First-principles data

## Cu<sub>3</sub>Lu<sub>3</sub>SeS<sub>5</sub> (No. 157)
GGA-PBEsol results
calculated smallest direct gap: 1.726 eV

## PdFr<sub>2</sub>F<sub>5</sub> (No. 123)
PET-MAD-S 1.6 (machine-learned potential) results
remark: without LO-TO splitting
highest zone-center phonon frequency: 515 cm⁻¹